Computed values

formula; space group; case; functional; remark; result
A-La2O3; -; oxygen-zirconium pair (O_i–Zr_La), lowest-energy structure taken separately for each charge; DD-r2SCAN; "the supercell may bias an open shell's anisotropy; not checked against measurements"; "lowest principal value of the elastic dipole (positive if it expands the crystal) (charge +2, Fermi level at the valence band top) -1.7 eV; middle principal value of the elastic dipole (positive if it expands the crystal) (charge +2, Fermi level at the valence band top) 2.1 eV; highest principal value of the elastic dipole (positive if it expands the crystal) (charge +2, Fermi level at the valence band top) 8.0 eV"
4H-SiC; P63mc; Ga on Si's site next to a vacancy of C, in its lowest form at each charge; DFT-HSE06; not checked against measurements; "lowest principal value of the elastic dipole (positive if it expands the crystal) (charge -1, Fermi level at the valence band top) -7.3 eV; middle principal value of the elastic dipole (positive if it expands the crystal) (charge -1, Fermi level at the valence band top) -3.3 eV; highest principal value of the elastic dipole (positive if it expands the crystal) (charge -1, Fermi level at the valence band top) 16.7 eV"
diamond-cubic Ge; Fd-3m; vacancy of Ge next to interstitial F, in its lowest form at each charge; DFT-HSE06; the spin is unsure; "lowest principal value of the elastic dipole (positive if it expands the crystal) (charge -1, Fermi level at the valence band top) -4.9 eV; middle principal value of the elastic dipole (positive if it expands the crystal) (charge -1, Fermi level at the valence band top) -4.4 eV; highest principal value of the elastic dipole (positive if it expands the crystal) (charge -1, Fermi level at the valence band top) 6.9 eV"
ordered Hf0.5Zr0.5O2; Pc; vacancy-yttrium pair (VO–YZr), ordered alloy, lowest-energy configuration for each charge state; DD-r2SCAN; not checked against measurements; "lowest principal value of the elastic dipole (positive if it expands the crystal) (charge +1, Fermi level at the valence band top) 3.1 eV; middle principal value of the elastic dipole (positive if it expands the crystal) (charge +1, Fermi level at the valence band top) 6.4 eV; highest principal value of the elastic dipole (positive if it expands the crystal) (charge +1, Fermi level at the valence band top) 9.8 eV"
beta-Ga2O3; -; hafnium-beryllium pair (HfGa–BeGa), lowest-energy structure taken separately for each charge; DFT-r2SCAN; "the supercell may bias an open shell's anisotropy; not checked against measurements"; "lowest principal value of the elastic dipole (positive if it expands the crystal) (charge +1, Fermi level at the valence band top) -0.2 eV; middle principal value of the elastic dipole (positive if it expands the crystal) (charge +1, Fermi level at the valence band top) 0.5 eV; highest principal value of the elastic dipole (positive if it expands the crystal) (charge +1, Fermi level at the valence band top) 2.3 eV"
hcp Ti; -; niobium–vacancy pair (VTi–NbTi), in the lowest-lying minimum on its diffusion path; DFT-PBEsol; "a rival form or path lies close; this method missed its lab check"; "lowest principal value of the elastic dipole (positive if it expands the crystal) -4.6 eV; middle principal value of the elastic dipole (positive if it expands the crystal) -4.6 eV; highest principal value of the elastic dipole (positive if it expands the crystal) -3.6 eV"
periclase (MgO); -; titanium-fluorine pair (TiMg–FO), lowest-energy structure taken separately for each charge; DD-r2SCAN; "the supercell may bias an open shell's anisotropy; not checked against measurements"; "lowest principal value of the elastic dipole (positive if it expands the crystal) (charge +1, Fermi level at the valence band top) 6.1 eV; middle principal value of the elastic dipole (positive if it expands the crystal) (charge +1, Fermi level at the valence band top) 6.4 eV; highest principal value of the elastic dipole (positive if it expands the crystal) (charge +1, Fermi level at the valence band top) 6.4 eV"
zinc-blende AlAs; F-43m; vacancy of Al next to interstitial H, in its lowest form at each charge; DFT-r2SCAN; not checked against measurements; "lowest principal value of the elastic dipole (positive if it expands the crystal) (charge -2, Fermi level at the valence band top) -3.7 eV; middle principal value of the elastic dipole (positive if it expands the crystal) (charge -2, Fermi level at the valence band top) -1.3 eV; highest principal value of the elastic dipole (positive if it expands the crystal) (charge -2, Fermi level at the valence band top) -1.3 eV"